First-principles data

With LDA, we obtain for a (110)-oriented rock-salt MgO/BeO superlattice (4 and 2 cation planes in turn, stress-free) (remark: not checked against measurements) an energy with respect to 0.667 rock-salt MgO + 0.333 wurtzite BeO of 212.0 meV per formula unit.
With HSE06 on r²SCAN+rVV10 geometries, we obtain for a (111)-oriented rock-salt MgO/BeO superlattice (4 and 2 cation planes in turn, stress-free) (remark: not checked against measurements; the rock-salt cell is partly reconstructed) an energy with respect to 0.667 rock-salt MgO + 0.333 wurtzite BeO of 238.9 meV per formula unit.